DFT results

At the DFT (PBEsol) level, off-center O on the Pt site in diplatinum silicide (Pt2Si) [No. 139] (remark: not checked against measurements) shows a relative formation energy of O (most stable site = 0) under extreme Pt-rich conditions, at which a native defect forms at no energy cost of 0.08 eV.

According to DFT (PBEsol), an O interstitial next to a Sc-site vacancy (O_i–V_Sc) in Al2Sc [No. 227] (remark: not checked against measurements) has a relative formation energy of O (most stable site = 0) under extreme Al-rich conditions, at which a native defect forms at no energy cost of 0.86 eV, a relative formation energy of O (most stable site = 0) under extreme Sc-rich conditions, at which a native defect forms at no energy cost of 2.77 eV and a formation energy above that of the most favorable O site, for chemical potentials at the middle of their allowed range of 1.81 eV.